Calculated properties

PBEsol on HSE06 geometries predicts that In incorporated on the Si sublattice in 4H-CSi (space group P6₃mc) (4H polytype, charge 0, spin 1/2, on the hexagonal site of Si, about C1 symmetry, nucleus: C with 3 Si at 1.84 to 1.86 Å and 1 In at 2.13 Å, 3.47 Å from the atom with the most spin) has a ¹³C Fermi contact term a of 8.42 MHz, an axial component b of the carbon-13 hyperfine tensor (A∥ = a + 2b) of 12.3 MHz and a N↑ − N↓ in the atom's Voronoi cell of 0.123 electrons.
PBEsol on HSE06 geometries predicts that C incorporated on the O sublattice in MgO (space group Fm3̄m) (charge +1, spin 3/2, about Oh symmetry, nucleus: C with 6 Mg at 2.25 Å, part of the defect and with the most spin) has a ¹³C Fermi contact term a of 17.2 MHz, an axial component b of the carbon-13 hyperfine tensor (A∥ = a + 2b) of 0.00 MHz and a N↑ − N↓ in the atom's Voronoi cell of 2.050 electrons.
r2SCAN on HSE06 geometries predicts that Cl on C's site in C (space group Fd-3m) (charge +1, spin 1, about C2v symmetry, nucleus: C with 4 C at 1.52 to 1.55 Å, 2.26 Å from the atom with the most spin, mean of 2 alike) (remark: in a test radical the isotropic part was over 25% off the all-electron value) has a ¹³C Fermi contact term a of 15.1 MHz and an axial component b of the carbon-13 hyperfine tensor (A∥ = a + 2b) of 1.22 MHz.
PBEsol on HSE06 geometries predicts that a complex of B incorporated on the Si sublattice and C incorporated on the Si sublattice in α-quartz O₂Si (space group P3₂21) (charge 0, spin 1/2, about C1 symmetry, nucleus: C with 3 O at 1.20 to 1.34 Å, part of the defect, 2.6 Å from the atom with the most spin) has a ¹³C Fermi contact term a of -1.15 MHz, an axial component b of the carbon-13 hyperfine tensor (A∥ = a + 2b) of 0.80 MHz and a N↑ − N↓ in the atom's Voronoi cell of 0.000 electrons.
r2SCAN on HSE06 geometries predicts that a complex of substitutional B and an interstitial C atom in diamond cubic Si (space group Fd3̄m) (charge 0, spin 1/2, about C2v symmetry, nucleus: C with 1 B at 1.47 Å and 2 Si at 1.87 Å, part of the defect and with the most spin) (remark: in a test radical the isotropic part was over 25% off the all-electron value) has a ¹³C Fermi contact term a of 105 MHz and an axial component b of the carbon-13 hyperfine tensor (A∥ = a + 2b) of 51.0 MHz.